Computed values

Formula	Space group	Case	Functional	Remark	ΔEf [eV]
Hg4Zn3Te7	Cm	neutral Te vacancy (site 2 of 7), 42-atom cell, from the pure elements	HSE	doubtful: it includes the strain energy of another functional's geometry	2.0
Hf2Zr2VS10	No. 12	neutral Hf_Zr defect, 30-atom cell, from the pure elements	PET-OMat-S (machine-learned potential)	doubtful: it includes the strain energy of another functional's geometry	-0.1
AuInO2	R-3m	neutral Au interstitial, 28-atom cell, from the pure elements	GGA-PBEsol	-	2.4
Ge6Si5C3	No. 8	neutral V_Si defect (site 5 of 5), 28-atom cell, from the pure elements	r2SCAN+SOC	doubtful: it includes the strain energy of another functional's geometry	2.0
tr6-calcium disilicide	-	neutral V_Ca defect, 24-atom cell, Si-rich	r²SCAN	-	1.4
La2ScRh4P3	No. 115	neutral La_i defect, 30-atom cell, from the pure elements	HSE	doubtful: it includes the strain energy of another functional's geometry	4.6
ScZr6N8	No. 225	neutral V_N defect (5-fold site), 30-atom cell, from the pure elements	r2SCAN+D3(BJ)-ATM	-	3.8
BaCa2LaNi	No. 123	neutral La_Ba defect, 30-atom cell, from the pure elements	GGA-PBEsol	-	0.5
ordered Cd0.5Zn0.5Se0.25Te0.75	No. 6	neutral V_Cd defect (next to 2 Se and 2 Te), 32-atom cell, from the pure elements	r²SCAN	-	3.1
YHBrI	-	neutral V_Br defect in a sheet, 36-atom cell, from the pure elements	vdW-DF2	doubtful: it includes the strain energy of another functional's geometry	3.7
TiPd14Sn	No. 123	neutral V_Pd defect (site 2 of 5), 32-atom cell, from the pure elements	r²SCAN	-	1.2
Y3Sc4AlN8	P2	neutral Sc-on-Y antisite (site 3 of 3), 32-atom cell, from the pure elements	HSE	doubtful: it includes the strain energy of another functional's geometry	-0.6
CdZn5O6	No. 157	neutral Cd_Zn defect (site 1 of 2), 36-atom cell, from the pure elements	MACE-MPA-0 (machine-learned potential)	-	1.2
HgZn5Se6	No. 1	neutral V_Se defect (site 3 of 6), 24-atom cell, from the pure elements	PET-OMAD-S+D3(BJ) (machine-learned potential)	-	1.7
FrTl2F7	Cmmm	neutral F interstitial, 30-atom cell, from the pure elements	rev-vdW-DF2	doubtful: it includes the strain energy of another functional's geometry	0.6
LaYRu4	No. 216	neutral Ru_Y defect, 24-atom cell, from the pure elements	GGA-PBEsol	-	3.5
Nb3Rh	No. 225	neutral Nb_Rh defect, 32-atom cell, Nb-rich	r2SCAN+SOC	doubtful: it includes the strain energy of another functional's geometry	-0.4
NbMoSe4	No. 160	neutral Nb_Mo defect, 24-atom cell, from the pure elements	r²SCAN	doubtful: it includes the strain energy of another functional's geometry	-0.7
MgIrRhAl	No. 216	neutral Ir_Mg defect, 32-atom cell, from the pure elements	MACE-MPA-0 (machine-learned potential)	-	2.1
Ta7Ir	No. 200	neutral V_Ta defect (14-fold site), 32-atom cell, Ta-rich	GGA-PBEsol	-	3.4
TiNi2Si2	No. 139	neutral C_i defect, 25-atom cell, from the pure elements	r2SCAN+rVV10	doubtful: it includes the strain energy of another functional's geometry	1.9
In4Al3Sb7	No. 8	neutral V_Al defect (site 1 of 3), 42-atom cell, from the pure elements	HSE	doubtful: it includes the strain energy of another functional's geometry	3.2
BaCuSi	No. 198	neutral V_Si defect, 24-atom cell, from the pure elements	HSE	doubtful: it includes the strain energy of another functional's geometry	1.0
iron tetrachloride (FeCl4)	No. 65	neutral V_Cl defect (2-fold site), 40-atom cell, Fe-rich	SevenNet-l3i5 (machine-learned potential)	doubtful: it includes the strain energy of another functional's geometry	-0.2
WNi2	No. 191	neutral W_Ni defect, 36-atom cell, Ni-rich	r²SCAN	-	1.8
La3Cu4P4	No. 71	neutral C_i defect, 33-atom cell, from the pure elements	GGA-PBEsol	-	2.5
SrCaGaSi	No. 38	neutral Si_Ga defect, 28-atom cell, from the pure elements	HSE	doubtful: it includes the strain energy of another functional's geometry	-0.1
Y5Hf3N8	No. 166	neutral V_Y defect (site 1 of 3), 32-atom cell, from the pure elements	WC	doubtful: it includes the strain energy of another functional's geometry	5.5
Hf2ZrCo4Si4	No. 71	neutral H_i defect, 33-atom cell, from the pure elements	SOGGA	doubtful: it includes the strain energy of another functional's geometry	-0.2
YSc2InN4	No. 47	neutral N_i defect, 32-atom cell, from the pure elements	PET-OMat-S+D3(BJ) (machine-learned potential)	-	2.1
FeRhNi6	No. 187	neutral Fe_Ni defect (site 2 of 2), 24-atom cell, from the pure elements	SevenNet-l3i5 (machine-learned potential)	-	-0.1
Hf2Ti3Rh	R-3m	neutral Ti-on-Hf antisite, 24-atom cell, from the pure elements	r²SCAN	doubtful: it includes the strain energy of another functional's geometry	0.3